In₂SeS, 2D form by PBE (remark: doubtful) => E_vac − E_CBM 4.5 eV
ε-GaSe, 2D form, thickness of 3 layers by LDA => E_vac − E_CBM 4.5 eV; vs observed: GaSe (phase not stated): electron affinity = 3.35 eV
2H-SiGe, (112̄0) face, 5.9 Å thick hydrogen-passivated film by HSE06@PBE => E_vac − E_CBM 2.7 eV
K2PtC2 in P-3m1, (11-20) surface, 7.6 Å film by HSE06@PBE => E_vac − E_CBM 2.2 eV